DFT results

[HSE06 hybrid DFT] Sc2AgCuS3Te (Cm, monoclinic): average distance from the Sc site to its 3 nearest neighbors = 2.458 Å